Calculated properties

Task: estimate the PET-OMAD-S (machine-learned potential) result for α-MgH2 (P42/mnm) (at 3 GPa) (remark: without LO-TO splitting).
Answer: highest Γ-point phonon frequency 1574 cm⁻¹

Q: What does DFT-HSE06 give for Sb2CrO2S3 (I4/mmm)?
A: The formation energy is -0.6 eV atom⁻¹.

Task: estimate the DFT-PBEsol result for Pt1 Sb1 Sc1 (No. 216) (constrained to the YPtSb lattice) (remark: doubtful: the gap is so narrow that the bands may be crossed or inverted).
Answer: theoretical min. direct gap 0.128 eV

Q: What does DFT-HSE06 give for lanthanum lutetium oxide (LaLuO3) (No. 62) (-1% axial strain in the [100] direction)?
A: The theoretical energy gap is 6.3 eV.
In the lab, unstrained LaLuO3 (perovskite, Pnma) shows an optical gap of 5.6 eV.